Calculated properties

r2SCAN meta-GGA run on Ag1 La2 Pd3 Sn4 (space group P4̄m2) finished: intraband plasma frequency = 4.76 eV, vF,rms = 6.89 ×10⁵ m/s, ρ0λ product = 15.2 ×10⁻¹⁶ Ω m², min. plasma freq. = 4.03 eV, max. plasma freq. = 5.09 eV, figure of merit ρλ along the optimal transport axis = 13.2 ×10⁻¹⁶ Ω m²